First-principles data

nickel rhodium oxide NiRhO2 [R-3m] by r2SCAN+U -> shortest Rh–O bond length 1.90 Å, shortest Ni–O bond length 1.98 Å
K2Cd2Te2Se [C2/m] by r2SCAN+rVV10 -> shortest Cd–Se bond length 2.59 Å, shortest Cd–Te bond length 2.86 Å, shortest K–Se bond length 3.21 Å
Sc2TiZn intermetallic [P4/mmm] by r2SCAN -> shortest Sc–Zn bond length 2.91 Å, shortest Sc–Ti bond length 3.07 Å
yttrium iridium arsenide Y2IrAs [Amm2] by r2SCAN -> shortest Ir–As bond length 2.81 Å, shortest Y–Ir bond length 2.87 Å
Rb3MgNp3S8 [C2/m] by r2SCAN+rVV10 -> shortest Mg–S bond length 2.70 Å, shortest Np–S bond length 2.70 Å, shortest Rb–S bond length 3.30 Å
SrCuAlS3 [P21/m] by r2SCAN -> shortest Cu–S bond length 2.30 Å, shortest Al–S bond length 2.38 Å, shortest Sr–S bond length 3.00 Å
FeIn3Ti2O10 [P21] by r2SCAN+U -> shortest Ti–O bond length 1.84 Å, shortest Fe–O bond length 1.91 Å, shortest In–O bond length 2.14 Å
Mo2OF8 [C2/m] by r2SCAN+U+rVV10 -> shortest Mo–F bond length 1.81 Å, shortest Mo–O bond length 1.84 Å
Rh2ZnIn intermetallic [Fm-3m] by r2SCAN -> shortest Rh–In bond length 2.68 Å, shortest Rh–Zn bond length 2.68 Å
LuCd3 [Cmcm] by r2SCAN -> Cd–Cd nearest-neighbor distance 2.96 Å, shortest Lu–Cd bond length 3.13 Å
PdAg3Au4 intermetallic [I4/mmm] by r2SCAN -> shortest Ag–Au bond length 2.87 Å, shortest Pd–Au bond length 2.87 Å, Ag–Ag nearest-neighbor distance 2.89 Å
K2Cu2TiS4 [P42/mcm] by r2SCAN -> shortest Ti–S bond length 2.27 Å, shortest Cu–S bond length 2.34 Å, shortest K–S bond length 3.37 Å